Q: What does HSE give for CuGaHfSe3 (Cmcm)?
A: The calculated E_gap is 1.17 eV.